First-principles data

WC (space group P-6m2), Ru hopping between interstitial positions by RPBE on r2SCAN geometries (remark: not checked against measurements) → migration energy in the (001) plane 0.82 eV, upper bound on the 3D migration barrier 3.48 eV, solution energy at the highest saddle point, relative to bulk Ru 11.35 eV
amorphous InGaZnO4, O atom (neighbours Ga at 1.85 Å (which has 4 O), Zn at 2.10 Å (4 O), Zn at 2.14 Å (5 O), In at 2.22 Å (4 O); 2.32 Å from the defect) at an O vacancy (charge 0; the missing O was bonded to 2 In, 1 Ga and 1 Zn; nearest metals In at 2.0 Å, In at 2.1 Å, Ga at 2.4 Å, Zn at 2.4 Å and In at 3.2 Å) by r2SCAN with a full core hole (remark: such values missed their lab check; a learned potential made the glass) → oxygen K-edge absorption threshold shift ΔE relative to the same atom in the absence of the defect -0.21 eV, ΔE_centroid (O K-edge XAS, relative to the same atom without the defect) -0.47 eV